With DFT (r2SCAN), we obtain for La3Cu4P4 [Immm] an elastic constant (C44) of 78.1 GPa, an elastic constant (C55) of 76.8 GPa and an elastic constant (C66) of 60.6 GPa.
Calculations on C7H2BrF4NO [No. 2] with r2SCAN+rVV10 yield an elastic constant (C44) of 9.6 GPa, an elastic constant (C55) of 17.0 GPa, an elastic constant (C66) of 10.4 GPa, an elastic constant (C14) of 2.8 GPa, an elastic constant (C15) of 3.4 GPa and an elastic constant (C16) of 3.1 GPa.
With DFT (r2SCAN), we obtain for Ca2PtZn6 [No. 164] an elastic constant (C11) of 109 GPa, an elastic constant (C12) of 45.8 GPa, an elastic constant (C13) of 65.8 GPa, an elastic constant (C33) of 104 GPa, an elastic constant (C44) of 30.4 GPa and an elastic constant (C14) of 25.5 GPa.
Calculations on ScVF7 [Cmcm] with r2SCAN+U yield an elastic constant (C44) of 40.7 GPa, an elastic constant (C55) of 81.5 GPa and an elastic constant (C66) of 6.7 GPa.
With DFT (r2SCAN), we obtain for GdRuO4 [P-1] an elastic constant (C44) of 55.6 GPa, an elastic constant (C55) of 45.2 GPa, an elastic constant (C66) of 98.5 GPa, an elastic constant (C14) of -16.7 GPa, an elastic constant (C15) of -13.5 GPa and an elastic constant (C16) of -4.7 GPa.
With DFT (r2SCAN), we obtain for BaMn2AsN2 [P-1] an elastic constant (C45) of 3.0 GPa, an elastic constant (C46) of 2.2 GPa and an elastic constant (C56) of -4.0 GPa.
Calculations on Sr3Pd4Zn2 [C2/m] with DFT (r2SCAN) yield an elastic constant (C11) of 83.7 GPa, an elastic constant (C12) of 38.9 GPa, an elastic constant (C13) of 40.1 GPa, an elastic constant (C22) of 113 GPa, an elastic constant (C23) of 49.6 GPa and an elastic constant (C33) of 95.8 GPa.
Calculations on MnNbO8Ti2 [No. 65] with r2SCAN+U yield an elastic constant (C11) of 431 GPa, an elastic constant (C12) of 10.4 GPa, an elastic constant (C13) of 164 GPa, an elastic constant (C22) of 404 GPa, an elastic constant (C23) of 126 GPa and an elastic constant (C33) of 476 GPa.
With DFT (r2SCAN), we obtain for silver lanthanum double tungstate [No. 2] an elastic constant (C44) of 31.9 GPa, an elastic constant (C55) of 48.1 GPa, an elastic constant (C66) of 44.2 GPa, an elastic constant (C14) of 1.0 GPa, an elastic constant (C15) of -2.7 GPa and an elastic constant (C16) of -22.0 GPa.
Calculations on Cu4IrZr [No. 216] with DFT (r2SCAN) yield an elastic constant (C11) of 306 GPa, an elastic constant (C12) of 138 GPa and an elastic constant (C44) of 67.5 GPa.
Calculations on LaMgAg4Zn2 [R-3m] with DFT (r2SCAN) yield an elastic constant (C11) of 121 GPa, an elastic constant (C12) of 60.7 GPa, an elastic constant (C13) of 50.8 GPa, an elastic constant (C33) of 89.6 GPa, an elastic constant (C44) of 18.5 GPa and an elastic constant (C14) of -14.8 GPa.
Calculations on C14H8Cl4K2O5 [No. 15] with r2SCAN+rVV10 yield an elastic constant (C44) of 7.7 GPa, an elastic constant (C55) of 10.3 GPa, an elastic constant (C66) of 4.7 GPa, an elastic constant (C15) of 0.7 GPa, an elastic constant (C25) of 0.5 GPa and an elastic constant (C35) of 0.4 GPa.
Calculations on InIrSr2 [No. 38] with DFT (r2SCAN) yield an elastic constant (C11) of 62.2 GPa, an elastic constant (C12) of 29.8 GPa, an elastic constant (C13) of 21.1 GPa, an elastic constant (C22) of 57.8 GPa, an elastic constant (C23) of 27.4 GPa and an elastic constant (C33) of 60.7 GPa.
Calculations on Ca2CuSi [P21/m] with DFT (r2SCAN) yield an elastic constant (C46) of 0.3 GPa.
Calculations on LaSiTa [No. 129] with DFT (r2SCAN) yield an elastic constant (C11) of 134 GPa, an elastic constant (C12) of 98.6 GPa, an elastic constant (C13) of 36.8 GPa, an elastic constant (C33) of 92.8 GPa, an elastic constant (C44) of 43.8 GPa and an elastic constant (C66) of 80.8 GPa.
Calculations on B5Y2 [No. 14] with DFT (r2SCAN) yield an elastic constant (C46) of -7.8 GPa.
With DFT (r2SCAN), we obtain for Pt2Tm [No. 227] an elastic constant (C11) of 268 GPa, an elastic constant (C12) of 147 GPa and an elastic constant (C44) of 101 GPa.
Calculations on Ca2MgMoO6 [No. 14] with DFT (r2SCAN) yield an elastic constant (C44) of 104 GPa, an elastic constant (C55) of 88.9 GPa, an elastic constant (C66) of 77.0 GPa, an elastic constant (C15) of 2.8 GPa, an elastic constant (C25) of -3.7 GPa and an elastic constant (C35) of 6.6 GPa.
With DFT (r2SCAN), we obtain for Al2CuNiRh4 [No. 123] an elastic constant (C11) of 369 GPa, an elastic constant (C12) of 101 GPa, an elastic constant (C13) of 179 GPa, an elastic constant (C33) of 292 GPa, an elastic constant (C44) of 134 GPa and an elastic constant (C66) of 57.2 GPa.
Calculations on C8H12FeKN8 [C2/c] with r2SCAN+rVV10 yield an elastic constant (C46) of 2.2 GPa.
With DFT (r2SCAN), we obtain for Ge2Mo5Ti [No. 115] an elastic constant (C11) of 444 GPa, an elastic constant (C12) of 127 GPa, an elastic constant (C13) of 133 GPa, an elastic constant (C33) of 429 GPa, an elastic constant (C44) of 114 GPa and an elastic constant (C66) of 108 GPa.
Calculations on GeMg2Rh4Sn [No. 123] with DFT (r2SCAN) yield an elastic constant (C11) of 274 GPa, an elastic constant (C12) of 88.3 GPa, an elastic constant (C13) of 161 GPa, an elastic constant (C33) of 196 GPa, an elastic constant (C44) of 90.7 GPa and an elastic constant (C66) of 57.8 GPa.
Calculations on GaLaMnO5 [No. 55] with r2SCAN+U yield an elastic constant (C11) of 240 GPa, an elastic constant (C12) of 124 GPa, an elastic constant (C13) of 124 GPa, an elastic constant (C22) of 358 GPa, an elastic constant (C23) of 110 GPa and an elastic constant (C33) of 315 GPa.
Calculations on Ba2Ag2NiO2Se2 [I4/mmm] with DFT (r2SCAN) yield an elastic constant (C11) of 131 GPa, an elastic constant (C12) of 65.5 GPa, an elastic constant (C13) of 47.6 GPa, an elastic constant (C33) of 75.0 GPa, an elastic constant (C44) of 38.6 GPa and an elastic constant (C66) of 54.0 GPa.
Calculations on B6Ir9Y2 [No. 191] with DFT (r2SCAN) yield an elastic constant (C11) of 423 GPa, an elastic constant (C12) of 167 GPa, an elastic constant (C13) of 151 GPa, an elastic constant (C33) of 541 GPa and an elastic constant (C44) of 132 GPa.
Calculations on LiNi2P2 [I4/mmm] with DFT (r2SCAN) yield an elastic constant (C11) of 221 GPa, an elastic constant (C12) of 57.2 GPa, an elastic constant (C13) of 94.3 GPa, an elastic constant (C33) of 269 GPa, an elastic constant (C44) of 45.7 GPa and an elastic constant (C66) of 21.4 GPa.
With DFT (r2SCAN), we obtain for AgAlYZn [No. 216] an elastic constant (C11) of 119 GPa, an elastic constant (C12) of 72.8 GPa and an elastic constant (C44) of 38.1 GPa.
Calculations on Al3Mg2Pt2 [No. 12] with DFT (r2SCAN) yield an elastic constant (C11) of 165 GPa, an elastic constant (C12) of 58.9 GPa, an elastic constant (C13) of 54.7 GPa, an elastic constant (C22) of 208 GPa, an elastic constant (C23) of 88.2 GPa and an elastic constant (C33) of 209 GPa.
With DFT (r2SCAN), we obtain for V3MoRu [C2/m] an elastic constant (C46) of -31.7 GPa.
With DFT (r2SCAN), we obtain for Au2BaMg5 [No. 71] an elastic constant (C44) of 15.8 GPa, an elastic constant (C55) of 22.6 GPa and an elastic constant (C66) of 30.5 GPa.
Calculations on Al2Pd9Sb [No. 123] with DFT (r2SCAN) yield an elastic constant (C11) of 216 GPa, an elastic constant (C12) of 155 GPa, an elastic constant (C13) of 156 GPa, an elastic constant (C33) of 214 GPa, an elastic constant (C44) of 79.5 GPa and an elastic constant (C66) of 79.8 GPa.
With r2SCAN+rVV10, we obtain for Al2SSe2 [No. 44] an elastic constant (C44) of 28.4 GPa, an elastic constant (C55) of 29.7 GPa and an elastic constant (C66) of 10.8 GPa.